First-principles data

Compound	Space group	System	Functional	Remark	Result
4H-silicon carbide	P63mc	pair made of antisite C on the Si sublattice and a F-on-C substitution, 4H polytype, charge 0, spin 1/2, on the hexagonal site of Si and the quasi-cubic site of C, about Cs symmetry, nucleus: C with 3 C at 1.57 Å, part of the defect and with the most spin	PBEsol on HSE06 geometries	-	isotropic ¹³C hyperfine coupling constant 65.6 MHz; ¹³C anisotropic hyperfine parameter b (A∥ = a + 2b) 51.9 MHz; net unpaired spin inside the atomic Voronoi polyhedron 0.482 electrons
Ir(111)/Pca2_1-Hf0.5Zr0.5O2(111)/Ir(111) junction in short circuit	-	6 cation planes thick, ordered alloy, fcc Ir strained to fit the film, abrupt single-domain model, polarization counted from cubic fluorite, polarized from bottom to top, with one O vacancy just above cation plane 4 from the bottom (by its place in the cubic fluorite), on a site that is fourfold in the bulk, one per 45 Å², neutral cell	PBEsol on r2SCAN+rVV10 geometries	not checked against measurements	vacancy creation energy referred to O2 at 0 K, with no correction 5.88 eV
gaseous Ga(OAc)2	-	name: bis(acetato)gallium	binary-encounter-Bethe (BEB) theory on G0W0 levels//ωB97X-D3(BJ)	this method missed its lab check	maximum of the total ionization cross section σ_ion(E) for electron collisions 18.5 Å²
amorphous indium gallium zinc oxide with an atomic ratio of In:Ga:Zn = 3:1:1	-	O atom (bonded to 2 In and 1 Ga; 2.43 Å from the defect) at interstitial H (charge -1; as a hydroxyl; nearest metals Zn at 2.4 Å, In at 2.6 Å, Ga at 2.6 Å, In at 2.7 Å and In at 2.9 Å)	LAK on r2SCAN geometries	such values missed their lab check; a learned potential made the glass; metals trap two of the electrons, and in HSE06 such forms are almost never as stable as charge +1; includes a lasting rearrangement of the glass	C_Q(¹⁷O) 4.64 MHz
wurtzite AlN with 16.7% Mg and 16.7% Hf on the cation sublattice	-	(0001) film, εxx = εyy = +3%, single SQS cell (Al32Mg8Hf8N48), lowest unconstrained switching pathway found, 48 f.u. switched	r2SCAN+rVV10	not checked against measurements	energy barrier to polarisation reversal, ΔEb 46.6 meV per formula unit
amorphous Ga-Zn oxide (Ga:Zn = 5:1)	-	O atom (bonded to 3 Ga and 1 Zn; to 2 Ga and 1 Zn without the defect; 2.95 Å from the defect) at interstitial H (charge -1; as a hydroxyl; nearest metals Ga at 2.5 Å, Ga at 2.5 Å, Ga at 2.5 Å, Zn at 2.6 Å and Ga at 3.2 Å)	r2SCAN	such values missed their lab check; a learned potential made the glass; metals trap two of the electrons	C_Q(¹⁷O) -2.75 MHz; asymmetry ηQ of the quadrupole coupling tensor 0.84
Ga vacancy near the GaAs(110)/HfO2 interface	-	depth 3.3 Å in GaAs from interface 2, the lower (110) GaAs face in contact with HfO2, bonded to 4 As	TASK	one site in one model; a broken-symmetry spin state; the same calculation in HSE06 missed its lab check	Hubbard U of the defect level, U_eff, with q = -1 as the middle charge state 0.29 eV; Hubbard U of the defect level, U_eff, with q = -2 as the middle charge state 0.31 eV
(111) surface of CdF2	-	reaction Cd* + 2 F* + 2 Si(CH3)3(OCH3)(g) → Cd vacancy + Cd(OCH3)2(g) + 2 SiF(CH3)3(g) at a top Cd atom (originally bonded to 7 F), cell area 1.50 nm²	ωB97M-V//r2SCAN+rVV10	r2SCAN+rVV10 missed its lab check on which materials etch	net reaction energy per atom removed 4.59 eV